First-principles data

## Ta2MnFe5B2 (space group P4/mbm, #127)
r2SCAN results
DOS at E_F with SOC: 0.61 per eV per atom
E_coh with spin-orbit coupling: 5.58 eV per atom

## ScHfB4 (space group P6/mmm)
r2SCAN results
DOS at E_F with SOC: 0.21 per eV per atom
E_coh with spin-orbit coupling: 6.80 eV per atom

## Ir3Ge4 (space group C2/m)
r2SCAN results
DOS at E_F with SOC: 0.45 per eV per atom

## Ca3AuN (space group Pnma, #62)
r2SCAN results
DOS at E_F with SOC: 0.39 per eV per atom

## Au8In2Al (space group Immm, #71)
r2SCAN results
DOS at E_F with SOC: 0.27 per eV per atom

## AgZnSn (space group I4/mmm, #139)
r2SCAN results
DOS at E_F with SOC: 0.27 per eV per atom

## Hf5NbMn6 (space group Immm, #71)
r2SCAN results
DOS at E_F with SOC: 0.88 per eV per atom
E_coh with spin-orbit coupling: 4.68 eV per atom

## La4AuSe2S (space group P2/m, #10)
r²SCAN+rVV10 results
DOS at E_F with SOC: 0.80 per eV per atom

## Ti2Ir2PdCuAl2 (space group P-4m2, #115)
r2SCAN results
DOS at E_F with SOC: 0.63 per eV per atom

## LuAgPb (space group P-62m)
r2SCAN results
DOS at E_F with SOC: 0.12 per eV per atom

## SrAu3 (space group Pmmm, #47)
r2SCAN results
DOS at E_F with SOC: 0.25 per eV per atom

## V3Mo3Sn2 (space group R32, #155)
r2SCAN results
DOS at E_F with SOC: 0.46 per eV per atom